r²SCAN gives NbV7B8 (No. 5) a shortest Nb nearest-neighbour distance of 2.279 Å and a longest Nb–neighbour distance in the first coordination sphere of 2.388 Å.
r²SCAN predicts that Tl2NbO3F (No. 107) (ε_[100] = -1%, uniaxial) (remark: doubtful) has a shortest Nb nearest-neighbour distance of 1.822 Å.